DFT results

gaseous Pd(MeCp)(allyl), name: (allyl)(methylcyclopentadienyl)palladium / ωB97M-V//ωB97X-D3(BJ) / C 2p share of the orbital emptied by vertical ionization: 74 % / Pd 4d share of the orbital emptied by vertical ionization: 23 % / root-mean-square radius of the orbital emptied by vertical ionization: 2.0 Å